First-principles data

When orthorhombic Au2Ag6As (space group Immm) is calculated with DFT-r2SCAN, the electronic density of states near the Fermi level (within about 0.2 eV) is 0.284 states/eV per atom, the shear modulus (VRH average) is 24.12 GPa, the E_Hill is 67.41 GPa, the νH is 0.397, the longitudinal wave speed cL in a polycrystal is 3.471 km s⁻¹ and the S-wave velocity of the polycrystalline material is 1.433 km s⁻¹. We ran DFT-r2SCAN on cubic BaSrSnBiO6 (space group F-43m) and found that its electronic density of states near the Fermi level (within about 0.2 eV) is 0.108 states/eV per atom. We ran DFT-PBEsol on NaHg (space group R-3m) (remark: doubtful: it relaxed to a cell whose proportions differ from the given one's by over 8%) and found that its electronic density of states near the Fermi level (within about 0.2 eV) is 0.403 states/eV per atom, its average electron speed at the Fermi level is 10.11 10⁵ m/s and its energy relative to the Cmcm phase is 94.12 meV atom⁻¹. When hexagonal KCoBr3 (space group P63/mmc) ((0001)-layered antiferromagnetic order) is calculated with PBEsol+SOC, the electronic density of states near the Fermi level (within about 0.2 eV) is 1.459 states/eV per atom, the maximum atom-resolved spin moment is 2.293 Bohr magnetons and the maximum absolute m_orb over all atomic sites is 0.419 Bohr magnetons. When Zr3Ti3Sn2Si (space group P-62m) is calculated with r2SCAN-L, the electronic density of states near the Fermi level (within about 0.2 eV) is 0.553 states/eV per atom. We ran DFT-PBEsol on Cr4AuGeC2 (space group P-6m2) and found that its electronic density of states near the Fermi level (within about 0.2 eV) is 0.958 states/eV per atom, its shear modulus (VRH average) is 88.31 GPa, its E_Hill is 233.9 GPa, its elastic tensor component C11 is 354.1 GPa, its elastic tensor component C12 is 150.6 GPa and its elastic tensor component C13 is 159.0 GPa. When tetragonal ScTaAu8 (space group P4/m) is calculated with HSEsol, the electronic density of states near the Fermi level (within about 0.2 eV) is 0.235 states/eV per atom. When LiCa2RuO6 (space group I4/m) is calculated with AM05, the electronic density of states near the Fermi level (within about 0.2 eV) is 0.485 states/eV per atom, the spin polarisation in the vicinity of the Fermi level is 32.93 % and the maximum atom-resolved spin moment is 0.394 Bohr magnetons. When HgSnAs (space group C2) is calculated with SCAN, the electronic density of states near the Fermi level (within about 0.2 eV) is 0.369 states/eV per atom. When orthorhombic Nb3SnC (space group Cmcm) ((100) in-plane biaxial strain of +3%) is calculated with DFT-PBEsol (remark: doubtful), the electronic density of states near the Fermi level (within about 0.2 eV) is 0.696 states/eV per atom and the energy relative to the unstrained structure is 16.84 meV atom⁻¹. When tetragonal Hf5Mn4Cu (space group P4/mmm) (-2.4% strain applied along the [110] axis) is calculated with SOGGA, the electronic density of states near the Fermi level (within about 0.2 eV) is 1.048 states/eV per atom, the spin polarisation in the vicinity of the Fermi level is -37.72 % and the maximum atom-resolved spin moment is 0.907 Bohr magnetons. We ran DFT-r2SCAN on PdAuAl2 (space group P-3m1) and found that its electronic density of states near the Fermi level (within about 0.2 eV) is 0.441 states/eV per atom and its average electron speed at the Fermi level is 8.412 10⁵ m/s.